First-principles data

We ran PBEsol on the zirconium palladium nickel phosphide Zr3PdNi3P4 (Pm, No. 6) and found that its average volume per atom is 14.9 Å³ per atom. When Sr2HfRuO6 (C2/m) (at 10 GPa) is calculated with r2SCAN, the density of states within about 0.2 eV of the Fermi energy is 0.260 states/eV per atom, the near-EF spin polarization is -100 % and the maximum atom-resolved spin moment is 1.442 μB. When NaPdAu3C6N6 (P312, No. 149) is calculated with r2SCAN, the average volume per atom is 16.7 Å³ per atom. We ran r2SCAN+D3(BJ) on InSbSeTe2 (R3m, No. 160) (P = 4 GPa) and found that its volumetric strain is -8.918 %.